[r2SCAN meta-GGA] Y2Ti2Co15 intermetallic (R-3m): net spin moment = 1.12 μB/atom
[r2SCAN meta-GGA] lanthanum oxide La2O (P4/mmm): minimum over directions of the phonon-limited resistivity ρ at 300 K (r2SCAN, with SOC correction if any) = 52.62 μΩ-cm